DFT results

Q: What does DFT-r2SCAN give for an O atom (bonded to 2 In and 2 Ga at 1.91 to 2.43 Å) in amorphous In-Ga-Zn oxide (In:Ga:Zn = 3:1:2) (defect-free, quenched sample 7) (remark: such values missed their lab check; a learned potential made the glass)?
A: The oxygen-17 quadrupolar coupling C_Q is 4.69 MHz and the EFG asymmetry parameter η is 0.60.

Task: estimate the r2SCAN with semicore states result for an O atom (bonded to 2 In and 2 Zn at 1.95 to 2.40 Å) in amorphous phase of In-Ga-Zn-O with 5:1:3 cation stoichiometry (quenched, defect-free, sample ID 4) (remark: such values missed their lab check; a learned potential made the glass).
Answer: oxygen-17 quadrupolar coupling C_Q 2.54 MHz

Task: estimate the DFT-r2SCAN result for an O atom (bonded to 1 Ga and 2 Zn; 2.59 Å from the defect) at interstitial H (charge -1; as a hydroxyl; nearest metals Zn at 2.1 Å, Zn at 2.3 Å, Ga at 2.3 Å, In at 2.7 Å and In at 3.0 Å) in amorphous phase of In-Ga-Zn-O with 2:1:1 cation stoichiometry (remark: such values missed their lab check; a learned potential made the glass; it may ionize in a larger cell; metals trap two of the electrons, and in HSE06 such forms are almost never as stable as charge +1; the sign means little, as η is near 1).
Answer: oxygen-17 quadrupolar coupling C_Q 4.66 MHz and EFG asymmetry parameter η 0.98

Q: What does LAK on r2SCAN geometries give for an O atom (bonded to 2 Ga and 1 Zn; 3.03 Å from the defect) at an O vacancy holding one H (charge +1; as H on metal; the missing O was bonded to 2 Ga and 1 Zn; nearest metals Ga at 1.7 Å, Ga at 1.8 Å, Zn at 3.4 Å, Ga at 3.9 Å and In at 3.9 Å) in a-InGaZnO4 at a low density of 5.24 g/cm³ (remark: such values missed their lab check; a learned potential made the glass)?
A: The oxygen-17 quadrupolar coupling C_Q is 4.47 MHz.

Q: What does HSE06 on r2SCAN geometries give for an O atom (bonded to 4 Ga; 2.87 Å from the defect) at an O vacancy holding one H (charge +1; as H on metal; the missing O was bonded to 3 Ga; nearest metals Ga at 1.7 Å, Ga at 1.9 Å, Ga at 2.5 Å, Ga at 3.1 Å and Ga at 3.5 Å) in Ga2O3 in the amorphous phase (remark: such values missed their lab check; a learned potential made the glass)?
A: The oxygen-17 quadrupolar coupling C_Q is -1.91 MHz.

Task: estimate the LAK on r2SCAN geometries result for an O atom (bonded to 1 Ga and 2 Zn; 3.39 Å from the defect) at an O vacancy holding two H (charge 0; as two H on metals; the missing O was bonded to 3 Ga; nearest metals Ga at 1.6 Å, Ga at 2.2 Å, Ga at 3.1 Å, Zn at 3.2 Å and Ga at 3.3 Å) in Ga-Zn-O in the amorphous phase (Ga:Zn at. ratio 2:1) (remark: such values missed their lab check; a learned potential made the glass).
Answer: oxygen-17 quadrupolar coupling C_Q 2.67 MHz

Q: What does DFT-r2SCAN give for an O atom (bonded to 1 In, 1 Ga and 2 Zn at 1.81 to 2.16 Å) in amorphous phase of In-Ga-Zn-O with 1:1:2 cation stoichiometry (quenched, defect-free, sample ID 3) (remark: such values missed their lab check; a learned potential made the glass)?
A: The oxygen-17 quadrupolar coupling C_Q is -1.63 MHz and the EFG asymmetry parameter η is 0.32.

Q: What does HSE06 on r2SCAN geometries give for an O atom (bonded to 2 In and 1 Ga; 2.82 Å from the defect) at interstitial H (charge -1; as a hydroxyl; nearest metals In at 2.4 Å, In at 2.4 Å, In at 2.5 Å, In at 2.9 Å and Ga at 3.0 Å) in amorphous phase of In-Ga-Zn-O with 4:1:1 cation stoichiometry (remark: such values missed their lab check; a learned potential made the glass; metals trap two of the electrons, and in HSE06 such forms are almost never as stable as charge +1; includes a lasting rearrangement of the glass)?
A: The oxygen-17 quadrupolar coupling C_Q is 5.65 MHz.

Q: What does HSE06 on r2SCAN geometries give for an O atom (bonded to 1 In, 1 Ga and 1 Zn at 1.83 to 2.08 Å) in amorphous phase of In-Ga-Zn-O with 2:1:3 cation stoichiometry (quenched, defect-free, sample ID 1) (remark: such values missed their lab check; a learned potential made the glass)?
A: The oxygen-17 quadrupolar coupling C_Q is 5.45 MHz.

Task: estimate the HSE06 on r2SCAN geometries result for an O atom (bonded to 1 In, 1 Ga and 2 Zn at 1.94 to 2.15 Å) in amorphous In-Ga-Zn oxide (In:Ga:Zn = 3:1:1) (defect-free, quenched sample 1) (remark: such values missed their lab check; a learned potential made the glass).
Answer: oxygen-17 quadrupolar coupling C_Q -3.16 MHz

Task: estimate the HSE06 on r2SCAN geometries result for an O atom (bonded to 1 In, 1 Ga and 1 Zn; 3.21 Å from the defect) at an O vacancy holding one H (charge -1; as H on metal; the missing O was bonded to 1 Ga and 3 Zn; nearest metals Ga at 1.8 Å, Zn at 1.9 Å, Zn at 2.2 Å, Zn at 2.6 Å and Zn at 3.3 Å) in amorphous phase of In-Ga-Zn-O with 1:3:6 cation stoichiometry (remark: such values missed their lab check; a learned potential made the glass; metals trap two of the electrons, and in HSE06 such forms are almost never as stable as charge +1).
Answer: oxygen-17 quadrupolar coupling C_Q 5.61 MHz

Q: What does HSE06 on r2SCAN geometries give for an O atom (bonded to 2 Ga and 2 Zn; 2.42 Å from the defect) at interstitial H (charge +1; as a hydroxyl; nearest metals Ga at 2.4 Å, In at 2.4 Å, Zn at 2.5 Å, Ga at 2.6 Å and Ga at 2.9 Å) in amorphous phase of In-Ga-Zn-O with 2:3:1 cation stoichiometry (remark: such values missed their lab check; a learned potential made the glass)?
A: The oxygen-17 quadrupolar coupling C_Q is -2.83 MHz.

Q: What does LAK on r2SCAN geometries give for an O atom (bonded to 2 In and 2 Zn; 2.99 Å from the defect) at an O vacancy holding one H (charge +1; as H on metal; the missing O was bonded to 1 In, 1 Ga and 1 Zn; nearest metals Ga at 1.8 Å, In at 2.0 Å, Zn at 2.8 Å, In at 3.4 Å and Zn at 3.7 Å) in amorphous phase of In-Ga-Zn-O with 5:1:6 cation stoichiometry (remark: such values missed their lab check; a learned potential made the glass)?
A: The oxygen-17 quadrupolar coupling C_Q is -2.54 MHz.

Task: estimate the HSE06 on r2SCAN geometries result for an O atom (bonded to 2 In, 1 Ga and 1 Zn; 2.78 Å from the defect) at an O vacancy holding one H (charge +1; as H on metal; the missing O was bonded to 1 Ga and 3 Zn; nearest metals Ga at 1.7 Å, Zn at 1.9 Å, Zn at 2.5 Å, Zn at 2.6 Å and Zn at 3.2 Å) in amorphous In-Ga-Zn oxide (In:Ga:Zn = 1:1:4) (remark: such values missed their lab check; a learned potential made the glass; includes a lasting rearrangement of the glass).
Answer: oxygen-17 quadrupolar coupling C_Q -1.89 MHz

Task: estimate the DFT-r2SCAN result for an O atom (bonded to 2 In and 1 Ga at 1.90 to 2.17 Å) in amorphous phase of In-Ga-Zn-O with 10:1:1 cation stoichiometry (quenched, defect-free, sample ID 2) (remark: such values missed their lab check; a learned potential made the glass).
Answer: oxygen-17 quadrupolar coupling C_Q 4.44 MHz and EFG asymmetry parameter η 0.48

Q: What does DFT-r2SCAN give for an O atom (bonded to 2 Ga and 1 Zn; 3.00 Å from the defect) at an O vacancy holding one H (charge +1; as H on metal; the missing O was bonded to 3 Ga; nearest metals Ga at 1.7 Å, Ga at 1.9 Å, Ga at 2.0 Å, Zn at 3.5 Å and Zn at 3.5 Å) in amorphous phase of In-Ga-Zn-O with 1:3:2 cation stoichiometry (remark: such values missed their lab check; a learned potential made the glass)?
A: The oxygen-17 quadrupolar coupling C_Q is 5.64 MHz and the EFG asymmetry parameter η is 0.64.

Task: estimate the DFT-r2SCAN result for an O atom (bonded to 1 In, 1 Ga and 1 Zn; to 1 In and 2 Ga without the defect; 3.03 Å from the defect) at interstitial H (charge -1; as H on metal; nearest metals Zn at 1.5 Å, Ga at 2.1 Å, In at 3.3 Å, Zn at 3.4 Å and Ga at 3.5 Å) in amorphous In-Ga-Zn oxide (In:Ga:Zn = 1:2:1) (remark: such values missed their lab check; a learned potential made the glass; usually not the lowest form at this charge; includes a lasting rearrangement of the glass).
Answer: oxygen-17 quadrupolar coupling C_Q -3.91 MHz and EFG asymmetry parameter η 0.53

Q: What does LAK on r2SCAN geometries give for an O atom (bonded to 3 In and 1 Ga; 2.42 Å from the defect) at interstitial H (charge -1; as H on metal; nearest metals Ga at 1.6 Å, In at 1.9 Å, Ga at 2.7 Å, Zn at 3.1 Å and Ga at 3.2 Å) in amorphous phase of In-Ga-Zn-O with 2:2:1 cation stoichiometry (remark: such values missed their lab check; a learned potential made the glass; usually not the lowest form at this charge)?
A: The oxygen-17 quadrupolar coupling C_Q is 2.00 MHz.

Q: What does DFT-r2SCAN give for an O atom (bonded to 2 In and 2 Zn; 2.96 Å from the defect) at interstitial H (charge -1; as H on metal; nearest metals In at 1.8 Å, In at 2.0 Å, In at 2.9 Å, In at 2.9 Å and In at 3.0 Å) in In-Zn-O in the amorphous phase (In:Zn at. ratio 1:1) (remark: such values missed their lab check; a learned potential made the glass; usually not the lowest form at this charge)?
A: The oxygen-17 quadrupolar coupling C_Q is -1.72 MHz and the EFG asymmetry parameter η is 0.74.

Task: estimate the HSE06 on r2SCAN geometries result for an O atom (bonded to 2 In, 1 Ga and 1 Zn; 3.77 Å from the defect) at an O vacancy holding one H (charge +1; as H on metal; the missing O was bonded to 2 In and 2 Ga; nearest metals Ga at 2.1 Å, In at 2.2 Å, In at 2.2 Å, Ga at 2.4 Å and In at 3.5 Å) in amorphous phase of In-Ga-Zn-O with 3:2:1 cation stoichiometry (remark: such values missed their lab check; a learned potential made the glass).
Answer: oxygen-17 quadrupolar coupling C_Q 2.18 MHz

Task: estimate the DFT-r2SCAN result for an O atom (bonded to 1 Ga and 3 Zn; to 1 Ga and 2 Zn without the defect; 3.30 Å from the defect) at interstitial H (charge +1; as a hydroxyl; nearest metals Ga at 2.4 Å, Ga at 2.4 Å, Ga at 2.9 Å, Ga at 3.1 Å and Ga at 3.7 Å) in Ga-Zn-O in the amorphous phase (Ga:Zn at. ratio 1:1) (remark: such values missed their lab check; a learned potential made the glass; the sign means little, as η is near 1).
Answer: oxygen-17 quadrupolar coupling C_Q 3.03 MHz and EFG asymmetry parameter η 0.97

Task: estimate the LAK on r2SCAN geometries result for an O atom (bonded to 1 In, 2 Ga and 1 Zn at 1.86 to 2.25 Å) in amorphous phase of In-Ga-Zn-O with 4:2:3 cation stoichiometry (quenched, defect-free, sample ID 6) (remark: such values missed their lab check; a learned potential made the glass).
Answer: oxygen-17 quadrupolar coupling C_Q -2.29 MHz